Computed values

amorphous Ga-Zn-O with Ga:Zn = 1:5, H atom (neighbours Zn at 1.58 Å (which has 2 O), Ga at 1.85 Å (4 O); nearest O at 2.48 and 2.56 Å) at an O vacancy with one H 2.4 Å away (charge 0; as H on metal; the missing O was bonded to 1 Ga and 3 Zn; the metals nearest to the vacant site are Ga at 1.7 Å, Zn at 2.1 Å, Zn at 2.1 Å, Zn at 2.5 Å and Ga at 3.2 Å); LAK on r2SCAN geometries (remark: a learned potential made the glass; this form is never the stable one in HSE06); s-orbital spin population in the atom's PAW sphere 0.011 electrons
a-In₂O₃, H atom (of a hydroxyl; nearest O at 0.967 and 2.27 Å; its O has In at 2.23 Å (which has 7 O), In at 2.24 Å (6 O), In at 2.52 Å (5 O)) at interstitial H (charge -1; as a hydroxyl; nearest metals In at 2.5 Å, In at 2.7 Å, In at 2.9 Å, In at 2.9 Å and In at 3.1 Å); LAK on r2SCAN geometries (remark: such values missed their lab check, which had only other elements; a learned potential made the glass; the structure isn't a minimum in HSE06; it may ionize in a larger cell; metals trap two of the electrons, and in HSE06 such forms are almost never as stable as charge +1); ²H quadrupole coupling constant C_Q 0.304 MHz; EFG tensor asymmetry 0.02
monoclinic HfO₂(001) surface after amination, with 3.8 bridging NH₂ per nm² and 3.8 bridging OH per nm², band of the bend of OH bonded to two Hf (the lower in wavenumber of 2 such; 3 modes per cell) at the reacting site before the step N-H* + HfCl4 → N-HfCl3* + HCl, 1.1 nm² per periodic cell; rev-vdW-DF2 (remark: such values missed their lab check in r2SCAN+rVV10); harmonic vibrational frequency (intensity-weighted average) 843 1/cm
shorted ZrO₂ FeCAP (Pca21 phase, (001) orientation) with IrAl(110) on both sides, 8 cation planes thick, CsCl-type IrAl strained to fit the film, abrupt single-domain model, polarization counted from cubic fluorite, polarized from bottom to top, with one O moved from the film's outermost layer into the electrode at the bottom interface, one per 80 Å², neutral cell; LDA on r2SCAN+rVV10 geometries (remark: the same calculation in r2SCAN+rVV10 missed its lab check; an electrode reconstructed); ΔE for O transfer (film → electrode) 2.14 eV
reaction Ni(acac)2* → Ni(acac)* + acac* on Al/Ni-terminated NiAl(110) precovered with 7.3 CH3 per nm², 1.64 nm² cell, acac: acetylacetonate; rev-vdW-DF2 (remark: this method missed its lab check on clean surfaces' barriers; the layer rearranges into a higher form than its reference, and a lower one may exist; getting through the layer probably has a higher barrier; DFT didn't follow the whole path); forward activation barrier from the adsorbed reactant 0.38 eV; transition-state energy referenced to the vapor-phase reactant -0.50 eV
interstitially incorporated Ir in amorphous GeO₂, in charge state +1, mean value across supercells; DD-PBE0 on r2SCAN geometries (remark: not checked against measurements; a learned potential made the glass; a lower path may be missing; a saddle is unconfirmed); migration barrier over 10 Å from the lowest-energy site 3.00 eV
CuCl(110), reaction Cu(dmpe)* + Cl* → Cu vacancy + CuCl(dmpe)(g) (dmpe = 1,2-bis(dimethylphosphino)ethane) at a top Cu atom (originally bonded to 3 Cl), 1.60 nm² cell; rev-vdW-DF2//r2SCAN+rVV10 (remark: not checked against measurements; the whole slab distorted, so it may not be the real surface); etch product desorption energy 2.21 eV
Bi diffusion along the coincidence interface of Cu(111) with bcc Ta(110), 14:10 coincidence cell, rotation angle 10.2°, Ta strained by 3.1% and -2.7%; DFT-PBEsol (remark: the same calculation in r2SCAN missed its lab check; an idealized interface); relative energy of substitutional Bi, referenced to the most stable Bi state there 0.00 eV; energy of the Bi–vacancy complex on Cu sites above the most stable Bi configuration there 0.06 eV
CH₃CH(CH₃)OH* decomposition to CH₃C(CH₃)OH* + H* over Rh(111) in the presence of coadsorbed ethylcyclopentadienyl (EtCp) at 1.9 nm⁻², slab cell with a surface area of 1.57 nm²; RPBE//rev-vdW-DF2 (remark: it binds differently on the clean surface; the clean surface's cell may differ in width); difference in gas-referenced transition-state energy between the covered and clean surfaces (covered − clean) -0.18 eV
diamond (carbon), complex formed by a substitutional Ge atom and a substitutional O atom, charge +1, spin 1/2, about Cs symmetry, nucleus: O with 2 C at 1.47 Å and 1 Ge at 1.77 Å, part of the defect, 2.09 Å from the atom with the most spin; DD-PBE0 on HSE06 geometries; ¹⁷O isotropic hyperfine coupling constant -209 MHz; electron–nuclear dipolar coupling constant T for ¹⁷O (A∥ = A_iso + 2T) -11.5 MHz; ¹⁷O quadrupole coupling constant 10.1 MHz; atomic spin population (Voronoi partitioning) 0.087 electrons
tantalum disilicide (space group P6₂22), added Sn atom, on a Si site, having kicked out the Si atom; DFT-r2SCAN; μ(Sn) 0 μ_B; relaxation volume 27.0 Å³; shortest tin-silicon distance 2.66 Å; shortest tin-tantalum distance 2.71 Å
ZrB2 (space group P6/mmm), F trapped at a vacancy of B, F next to 3 Zr and 4 B, including the vacancy's formation, F taken from HF with release of H2, removed B referred to the pure element; PBEsol on rescaled r2SCAN geometries (remark: not checked against measurements); heat of solution without zero-point correction 5.68 eV; solution energy including r2SCAN zero-point energy 5.65 eV
diamond cubic elemental silicon, substitutional Re atom, charge state -1; r2SCAN + T-matrix (remark: not checked against measurements); frequency of the lowest phonon-scattering resonance, sharp or broad, determined from scattering phase shifts 2.5 THz
reaction Ru(tmm)(CO)2* → Ru(CO)2* + tmm* on Al/Ru-terminated RuAl(110), tmm: trimethylenemethane; rev-vdW-DF2 (remark: this method puts whole depositions too far uphill); ΔE_rxn (species adsorbed separately) 0.03 eV
gas-phase proton-transfer reaction W(NH₂)₃Cl₃ + NH₃ → W(NH₂)₄Cl₂ + HCl; CCSD(T)//ωB97X-D3(BJ) (remark: the same calculation in ωB97M-V missed its lab check on activation energies; its basis overbinds saddles with such heavy atoms, so the barrier is probably too low); TS enthalpy at 298 K relative to separated reactants (singlet pathway, step 2 of 2) 27.5 kJ mol⁻¹
polar orthorhombic (Pca21) HfO2 with Gd on 12.5% of the cation sites and F on 6.25% of the anion sites, stress-free, one quasi-random Hf28Gd4O60F4 cell, uniform polarization reversal through the tetragonal structure; HSE06 on r2SCAN+rVV10 geometries (remark: not checked against measurements); polarization switching barrier 79.8 meV per formula unit
an O vacancy in amorphous In-Ga oxide (In:Ga = 3:1), mean over sites; r2SCAN + transition-state theory (remark: a learned potential made the glass; not checked against measurements; leaves out hops that are too fast for the theory, which lowers the mean); lg(k/s⁻¹) of lowest-barrier vacancy hopping at 100 °C in charge state +2 5.9
gaseous C6F5, name: pentafluorophenyl radical; binary-encounter-Bethe (BEB) theory on G0W0 levels//ωB97X-D3(BJ) (remark: this method missed its lab check); maximum total electron ionization cross section σ_max 15.3 Å²
N on O's site near the interface of amorphous SiO2 on amorphous InGaZnO4, 3.0 Å into the amorphous InGaZnO4 from interface 1; TASK (remark: one site in one model; a metastable level in HSE06; the glass itself may hold the carrier; includes a wider rearrangement of the stack; an unsure charge correction; its depth differs with its charge; the same calculation in HSE06 missed its lab check); trap energy E_T − E_V for the +4/+3 transition, with respect to the a-InGaZnO₄ valence band 1.90 eV
cubic yttrium sesquioxide, complex formed by a Ge-for-Y substitution and the O vacancy, q = -2, S = 1/2, 6-fold coordinated Y site with a mean O–Y distance of 2.28 Å, approximate C1 symmetry; r2SCAN on HSE06 geometries; total spin population on the Ge atoms 0.62 electrons; total spin population on the O atoms 0.24 electrons; total spin population on the Y atoms 0.14 electrons
In₂O₃ (cubic, Ia-3) with a substitutional Si content of 4.8×10²⁰/cm³ (1.56% of In lattice sites), dopants: neutral and periodic, site neighbors: 6 O, lattice: undoped r2SCAN, site symmetry: -3, SOC: off; TASK on r2SCAN geometries (remark: not checked against measurements; another form is close in energy, and other methods may prefer it); number of delocalised electrons contributed per dopant 1
substitutionally doped 2H-WSe₂ (P63/mmc, F on Se, site fraction 6.25%, N_F = 2.0×10²¹ cm⁻³), bulk, supercell with neutral dopants, fixed undoped r2SCAN+rVV10 lattice, Wyckoff site symmetry m, spin-orbit coupling omitted; r2SCAN on r2SCAN+rVV10 geometries (remark: not checked against measurements; another form is close in energy, and other methods may prefer it; one dopant per cell can't show mixed charge states); number of free charge carriers in the host bands per impurity atom 0.00
iridium(IV) oxide (space group P4₂/mnm), rutile-type structure, uniaxial tension along [001], other stresses relaxed; DFT-r2SCAN (remark: run without spin, though a magnetic state lies lower at the highest stress); transverse strain ε_[100] under an applied tensile strain of 1% -0.3 %; transverse strain ε_[100] under an applied tensile strain of 2.5% -0.8 %; transverse strain ε_[100] under an applied tensile strain of 5% -1.4 %; transverse strain ε_[100] under an applied tensile strain of 7.5% -2.0 %; transverse strain ε_[100] under an applied tensile strain of 10% -2.4 %; transverse strain ε_[100] under an applied tensile strain of 12.5% -2.8 %
AlN(10-10), with one OH on each top Al and one H on each top N, after replacing 2.2 OH per nm² by Br, 0.93 nm² cell; rev-vdW-DF2//r2SCAN+rVV10 (remark: the starting surface has a lower form); surface-modification-induced change in vacuum level relative to the electrostatic potential at the slab center 0.60 eV